When Cd substituting for Ge in β-MoGe2 (I4/mmm) (1 in 18) is calculated with DFT (PBEsol), the density of electronic states g(E) within roughly 0.4 eV on either side of the Fermi level is 0.331 states/eV per atom. We ran DFT (r2SCAN) on S8Ti3V (Immm, no. 71) and found that its density of electronic states g(E) within roughly 0.4 eV on either side of the Fermi level is 0.337 states/eV per atom, its spin polarisation near the Fermi level is 71.61 % and its highest spin magnetic moment among all atomic sites is 1.181 μB. When RhPd2 (I4/mmm) is calculated with DFT (PBEsol), the density of electronic states g(E) within roughly 0.4 eV on either side of the Fermi level is 1.641 states/eV per atom, the spin polarisation near the Fermi level is -4.02 % and the highest spin magnetic moment among all atomic sites is 0.586 μB. We ran rMS-RPBEl on the point defect Cu(Pd) (site 4 of 4) in Pd3Ta (P2_1/m, no. 11) (site fraction 1/24) and found that its density of electronic states g(E) within roughly 0.4 eV on either side of the Fermi level is 0.427 states/eV per atom. When Co3IrSi2 (Pmc2_1, no. 26) is calculated with DFT (PBEsol), the density of electronic states g(E) within roughly 0.4 eV on either side of the Fermi level is 0.874 states/eV per atom, the spin polarisation near the Fermi level is -6.87 % and the highest spin magnetic moment among all atomic sites is 0.583 μB. When Hf2N5NbZr2 (I4mm, no. 107) is calculated with hybrid DFT (HSE06), the density of electronic states g(E) within roughly 0.4 eV on either side of the Fermi level is 0.245 states/eV per atom. When the neutral point defect v(Ru) in FeGe2LaRu (I-4m2, no. 119) (25-atom host supercell) is calculated with DFT (r2SCAN), the density of electronic states g(E) within roughly 0.4 eV on either side of the Fermi level is 0.705 states/eV per atom, the spin polarisation near the Fermi level is -21.48 %, the total spin magnetic moment of the cell is 9.567 μB and the highest spin magnetic moment among all atomic sites is 2.347 μB. When the point defect Ag(Cu) in CdCu2Se2SnTe2 (Fmm2, no. 42) (site fraction 1/8) is calculated with r²SCAN+rVV10, the density of electronic states g(E) within roughly 0.4 eV on either side of the Fermi level is 0.114 states/eV per atom. When 1T-niobium disulfide (P-3m1, no. 164) is calculated with BEEF-vdW, the density of electronic states g(E) within roughly 0.4 eV on either side of the Fermi level is 0.544 states/eV per atom. When the point defect Ru(Fe) in B4FeNb (P6/mmm, no. 191) (site fraction 1/4) is calculated with DFT (r2SCAN), the density of electronic states g(E) within roughly 0.4 eV on either side of the Fermi level is 0.336 states/eV per atom. When the point defect Hf(Sr) (site 1 of 2) in O6SbSr3 (R-3, no. 148) (site fraction 1/12) is calculated with MS-PBEl, the density of electronic states g(E) within roughly 0.4 eV on either side of the Fermi level is 0.588 states/eV per atom. We ran DFT (PBEsol) on Si substituting for C in Ti2GaC MAX phase (P63/mmc) (25% Si) and found that its density of electronic states g(E) within roughly 0.4 eV on either side of the Fermi level is 0.547 states/eV per atom. We ran HISS on the point defect Rh(Sn) in A15 SnV3 (doped with 25% rhodium) and found that its density of electronic states g(E) within roughly 0.4 eV on either side of the Fermi level is 0.704 states/eV per atom. We ran hybrid DFT (HSE06) on a vanadium dopant on a Nb site in IrNb (P4/mmm, no. 123) (site fraction 1/16) and found that its density of electronic states g(E) within roughly 0.4 eV on either side of the Fermi level is 0.636 states/eV per atom. We ran DFT (PBEsol) on the point defect Ta(Nb) in CuHfNbSi2 (C2/m, no. 12) (site fraction 1/6) and found that its density of electronic states g(E) within roughly 0.4 eV on either side of the Fermi level is 0.283 states/eV per atom. When the point defect Sn(Co) in CaF2-type cobalt disilicide (site fraction 1/8) is calculated with DFT (PBEsol), the density of electronic states g(E) within roughly 0.4 eV on either side of the Fermi level is 0.228 states/eV per atom.